DFT results

## bare cobalt (0001) substrate, band of the bend of CH bonded to two C and two Co (mixed with the bend of NH bonded to C and two Co; bend of CH bonded to two C; the higher in wavenumber of 2 such; one mode per cell) at the reacting site after the step aniline → NHPh* + H* (aniline dissociates at a bond to H), simulation cell of 0.8 nm²
rev-vdW-DF2 results
remark: not checked against measurements; the product may have lower forms
infrared intensity (per cell, field normal to the surface): 0.0 km/mol

## baddeleyite-type HfO2, Zr–Sc defect pair (Zr_Hf–Sc_Hf), charge +1, spin 1, about C1 symmetry, nucleus: Sc with 7 O at 2.11 to 2.21 Å, part of the defect, 2.16 Å from the atom with the most spin
HSE results
remark: transition-metal guests' couplings missed their lab check
principal ⁴⁵Sc hyperfine value (smallest in size): -11.0 MHz
principal ⁴⁵Sc hyperfine value (middle in size): -12.1 MHz
principal ⁴⁵Sc hyperfine value (largest in size): -12.8 MHz
core-polarization part of the isotropic ⁴⁵Sc hyperfine coupling: 1.14 MHz

## single Ag adatom on single-layer MoS2 with its in-plane lattice constant expanded by 1.5% in both directions
rev-vdW-DF2 results
remark: the same calculation in r2SCAN+rVV10 missed its lab check on metal adatoms
adsorption energy from the free atom (negative if bound): -0.726 eV

## clean (010)-oriented NiSi surface (Pnma convention, b shorter than a and c), C atom (bonded to 2 H and O, and to Si of the surface) of intact adsorbed HCHO, surface concentration Γ = 0.89 nm⁻²
PBEsol ΔSCF on r2SCAN+rVV10 geometries results
remark: not checked against measurements; the thin slab distorts; the surface is metastable, as it has a lower form
core-level C 1s binding-energy shift (relative to C bonded to 2 H and O in gaseous HCHO, after adding the adsorbate-free surface's work function): -4.74 eV

## β-Si3N4(0001) with surface densities of 6.0 nm⁻² for NH2 and 6.0 nm⁻² for NH, band of the Hf-N stretch of NH2 bonded to Hf (mixed with the rock of CH3 bonded to N; 2 modes per cell) at the reacting site before the step N-Hf(NH2)(NMe2)2* + NH3 → N-Hf(NH2)2(NMe2)* + HNMe2 (earlier: Hf(NMe2)4 binds at N-H and loses NMe2 as HNMe2, then NH3 replaces the grafted group's NMe2 with NH2, releasing HNMe2), simulation cell of 1.5 nm²
rev-vdW-DF2 results
remark: not checked against measurements; less sure, as it couples to atoms that were held
infrared intensity (per cell, field normal to the surface): 20 km/mol

## the reaction Al(CH3)3F* + PtF5* → Al(CH3)2F* + Pt(CH3)F5* on Pt(111)
optB88-vdW//rev-vdW-DF2 results
remark: this method puts whole depositions too far uphill; a bond is so stretched that an adsorbate may be little more than its pieces
reaction energy (each species adsorbed separately): -0.77 eV

## anatase TiO2 (space group I41/amd), Co on Ti's site, net spin 3 μB at charge 0 and 4 μB at charge -1, in a metastable form at charge 0
r²SCAN results
remark: the same atoms are lower as another defect; a lower electronic state was found; the carrier changes its orbital on the way; such barriers missed their lab check, and real ones can be far lower
classical capture barrier from the configuration-coordinate curves (electron capture at charge 0): 0.15 eV
Marcus capture barrier (electron capture at charge 0): 0.13 eV

## tetragonal (P42/nmc) HfO2 with Y on 3.12% of the cation sites and P on 3.12% of the cation sites, stress-free, one quasi-random Hf30YPO64 cell
r2SCAN+rVV10 results
volume per cation site: 33.15 Å³

## wurtzite AlN (space group P63mc), Mo on Al's site, charge -1, spin 2, about C1 symmetry, nucleus: Mo with 4 N at 2.11 to 2.18 Å, part of the defect and with the most spin
DD-PBE0 on HSE06 geometries results
remark: transition-metal guests' couplings missed their lab check; the orbital term is left out, and may be large
isotropic ⁹⁵Mo hyperfine coupling a: 53.5 MHz
axial ⁹⁵Mo hyperfine coupling b (A∥ = a + 2b): 8.76 MHz

## the transition state of the gas-phase protolysis TaCl4F + HF → TaCl3F2 + HCl, singlet path
ωB97X-D3(BJ) results
Ta-Cl distance (breaking bond): 2.59 Å
Ta-Cl Mayer bond order (breaking bond): 0.56
H-F distance (breaking bond): 1.20 Å
H-F Mayer bond order (breaking bond): 0.38
Ta-F distance (forming bond): 2.09 Å
Ta-F Mayer bond order (forming bond): 0.54

## additional B atom in a-Ti35Si22N43, averaged over cells, excluding ZPE
RPBE on rescaled r2SCAN geometries results
remark: not checked against measurements; an unconverged hop may be higher; for H in metallic glasses such barriers are mostly above the measured ones; a learned potential made the glass
activation energy of permeation (per atom, from α-rhombohedral B): 1.93 eV

## atomic N adsorbed on bare IrO2(110), coverage 0.83 per nm²
vdW-DF2 results
remark: the thin slab distorts; at best metastable, as a reacted form is lower in r2SCAN+rVV10; a bond of the surface opens
shortest bond from adsorbate N to surface Ir: 1.94 Å

## bare Al(111) slab, C atom (bonded to 2 H, O and C; one of 4 alike) of intact adsorbed Si(OEt)4, surface concentration Γ = 0.91 nm⁻²
PBEsol ΔSCF on r2SCAN+rVV10 geometries results
remark: not checked against measurements; the hole is probably overscreened in this small cell
core-level C 1s binding-energy shift (relative to C bonded to 2 H, O and C in gaseous Si(OEt)4, after adding the adsorbate-free surface's work function): -0.43 eV

## amorphous In-Zn oxide (In:Zn = 2:1), O atom (bonded to 3 In and 1 Zn; 2.92 Å from the defect) at interstitial H (charge +1; as a hydroxyl; nearest metals Zn at 2.4 Å, In at 2.5 Å, In at 2.6 Å, In at 2.7 Å and Zn at 2.8 Å)
r²SCAN results
remark: such values missed their lab check; a learned potential made the glass
quadrupole coupling C_Q of ¹⁷O: 1.41 MHz
field-gradient asymmetry η: 0.70

## TaSi2 (space group P6222), free-standing 0.43 nm thick (10-11) film, 11 atomic layers, both faces Si-terminated and cut 0.67 Å above the next Si layer
RPBE on rescaled r2SCAN geometries results
remark: not checked against measurements
excess energy over the bulk crystal (0 K, surplus atoms referred to diamond Si): 0.763 eV/atom
excess energy per nominal surface area (0 K, surplus atoms referred to diamond Si): 1.78 J/m²

## Ti2AlC (space group P63/mmc), Sn migration by the interstitial mechanism
r²SCAN results
remark: not checked against measurements
migration barrier (within the (001) plane): 1.13 eV
upper bound on the migration barrier (in all three dimensions): 9.90 eV
solution energy at the highest saddle (against bulk Sn): 1.36 eV